formula, symmetry, system, theory, remark, electronic DOS in a window of about ±0.4 eV centered on the Fermi energy [states/eV per atom]
antiperovskite Fe3GaN, "Pm-3m, cubic", nonmagnetic calculation, DFT (r2SCAN), "doubtful: the average over energy may be far from the value at the Fermi level itself, and can even change the other way", 0.977